DFT results

antipolar Pbca phase of ZrO2 with Sr substituted on 3.12% of the cation sites and 1.56% of the O sites vacant for charge compensation, in-plane lattice fixed to the polar phase's (001) plane at +1% biaxial strain, most stable orientation of this phase, one Zr31SrO63 special quasirandom structure | r²SCAN+rVV10 | average Bader charge of Sr 1.60 e | average Bader charge of Zr 2.69 e | average Bader charge of O -1.35 e
polar orthorhombic (Pca21) Hf0.5Zr0.5O2 with Sr on 3.12% of the cation sites and compensating vacancies on 1.56% of the O sites, (111) film at +2% biaxial strain, one quasi-random Zr16Hf15SrO63 cell | r²SCAN+rVV10 | average Bader charge of Sr 1.59 e | average Bader charge of Hf 2.73 e | average Bader charge of Zr 2.69 e | average Bader charge of O -1.36 e
HfO2 (polar orthorhombic Pca2₁) doped with Sr on 3.12% of the cation sublattice and charge-balanced by vacancies on 1.56% of O sites, in-plane lattice fixed to the polar phase's (111) plane at +1% biaxial strain, most stable orientation of this phase, one Hf31SrO63 special quasirandom structure | r²SCAN+rVV10 | average Bader charge of Sr 1.59 e | average Bader charge of Hf 2.73 e | average Bader charge of O -1.37 e